DFT results

1. clean W(110) surface, Hf atom (bonded to 4 O, and to W of the surface) of intact adsorbed Hf(OMe)4, adsorbed at a surface density of 0.88 × 10¹⁴ per cm²: r2SCAN on r2SCAN+rVV10 geometries ground-state Bader charge of Hf 2.14 e, net Bader charge of the core-ionized hafnium atom, core-hole charge included 1.81 e, change in adsorbate Bader electron population from the ground state to the core-hole state (overestimates electron transfer) 1.17
2. monoclinic hafnium oxide (P2₁/c), magnesium dopant on a hafnium site (MgHf), charge 0, atom: Hf with 6 O at 2.04 to 2.20 Å, 3.7 Å from the defect: r²SCAN ground-state Bader charge of Hf 2.61 e, Hf Bader charge variation ΔQ with respect to the perfect lattice -0.04 e
3. a-SiO₂ with CH₃ bonded to surface Si at 4.1 groups/nm², Hf atom (in Cl3Hf; bonded to 3 Cl, and to O of the surface) of reacted HfCl4 (split into Cl3Hf (on O) and Cl (on Si)), adsorbed at a surface density of 0.69 × 10¹⁴ per cm²: r2SCAN on r2SCAN+rVV10 geometries (remark: one small patch, and a learned potential made the glass; other products may be lower) ground-state Bader charge of Hf 2.40 e, net Bader charge of the core-ionized hafnium atom, core-hole charge included 2.44 e, change in adsorbate Bader electron population from the ground state to the core-hole state (overestimates electron transfer) 0.28
4. silicon (100) surface in the 2×1 reconstruction with one hydrogen atom bonded to each dimer atom, Hf atom (in HfI3; bonded to 3 I, and to Si of the surface) of the adsorbed product of the step Si-H* + HfI4 → Si-HfI3* + HI, adsorbed at a surface density of 0.85 × 10¹⁴ per cm²: r2SCAN on r2SCAN+rVV10 geometries (remark: the product may have lower forms; less sure, as electrons probably drifted into a level that the hole pulls down) net Bader charge of the core-ionized hafnium atom, core-hole charge included 1.42 e, change in adsorbate Bader electron population from the ground state to the core-hole state (overestimates electron transfer) 0.66
5. one Hf adatom on defective free-standing monolayer 1T-PtSe₂ (one Pt vacancy), as adsorbed, incident from above: r2SCAN+rVV10 (remark: the atom pulls one of the sheet's from its place) atoms-in-molecules (AIM) charge on Hf 2.10 e, Hirshfeld spin moment of Hf 0.00 μ_B, total spin moment M_tot 0 μ_B, distance of closest approach between Hf and Se atoms 2.60 Å
6. Hf atom inserted into amorphous Ti₄₂C₁₇N₄₁, geometry-optimized from the largest cavities, site average: r²SCAN (remark: a learned potential made the glass) atoms-in-molecules (AIM) charge on Hf in its relaxed site 2.17 e, volume enclosed by the zero-flux surfaces around Hf at its equilibrium site 12.3 Å^3, m_Hf at the local minimum 0.0 μ_B, shortest interatomic distance from Hf after relaxation 2.08 Å
7. Pt/a-HfO₂/Pt junction with (111)-oriented electrodes, Hf atom (bonded to 7 O at 2.06 to 2.76 Å; 4.0 Å into the amorphous HfO2 from the electrode's outer plane) in a stack: r²SCAN (remark: one small model of the interface; the stack has a lower, rebuilt form) ground-state Bader charge of Hf 2.71 e, number of screening electrons drawn onto the core-hole atom in states within roughly 1 eV of the Fermi energy 0.04
8. amorphous HfO₂ film with TiN(001) top and bottom electrodes and 5.2 × 10¹⁴ cm⁻² of extra oxygen, Hf atom (bonded to 6 O at 1.96 to 2.20 Å and 1 N at 2.57 Å; 2.1 Å from the defect's centre; 2.5 Å into the amorphous HfO2 from the electrode's outer plane) at an O vacancy (2.1 Å into the amorphous HfO2 from the electrode's outer plane) in a stack: r²SCAN (remark: one small model of the interface; the stack has a lower, rebuilt form; includes a wider rearrangement of the stack; atoms move off their sites) ground-state Bader charge of Hf 2.68 e, number of screening electrons drawn onto the core-hole atom in states within roughly 1 eV of the Fermi energy 0.17